Simulation summary

When orthorhombic ZnSi2N2 (Pbca) is calculated with DFT (r2SCAN), the formation energy is -0.56 eV per atom.

When orthorhombic TaRhO4 (Pna2_1) is calculated with DFT (r2SCAN), the formation energy is -2.17 eV per atom.

We ran DFT (r2SCAN) on orthorhombic NbZr3N4 (Cmmm) and found that its formation energy is -1.73 eV per atom.

When tetragonal Al5Ni29P5 (P4mm) is calculated with DFT (r2SCAN), the formation energy is -0.47 eV per atom.

When orthorhombic Mg3CaO4 (Cmmm) is calculated with DFT (r2SCAN), the formation energy is -2.94 eV per atom.

When monoclinic IrFe2Cu3O6 (C2/m) is calculated with DFT (r2SCAN), the formation energy is -1.01 eV per atom.

We ran DFT (r2SCAN) on orthorhombic AuCa2Si3 (Fmmm) and found that its formation energy is -0.69 eV per atom.

When orthorhombic Ta2NaSi4N8 (Pnnm) is calculated with DFT (r2SCAN), the formation energy is -1.18 eV per atom.

We ran DFT (r2SCAN) on orthorhombic Ni4Cu3NdO12 (Immm) and found that its formation energy is -1.18 eV per atom.

We ran DFT (r2SCAN) on tetragonal Bi2TeO6 (P4_2/mnm) and found that its formation energy is -1.18 eV per atom.

When LaPd5Hg4 (Cmmm) is calculated with DFT (r2SCAN), the formation energy is -0.37 eV per atom.

When rhombohedral Bi2SeS2 (R-3m) is calculated with HSE06+D3, the formation energy is -0.34 eV per atom.

We ran DFT (r2SCAN) on cubic Ga3Pt3Ge4 (Im-3m) and found that its formation energy is -0.35 eV per atom.

We ran DFT (r2SCAN) on Sr2Bi3FeO12 (P-1) and found that its formation energy is -1.49 eV per atom.

We ran r2SCAN+rVV10 on Hg23Se3 (P3m1) and found that its formation energy is 0.00 eV per atom.

When rhombohedral Pt2ScY2 (R-3) is calculated with DFT (r2SCAN), the formation energy is -1.14 eV per atom.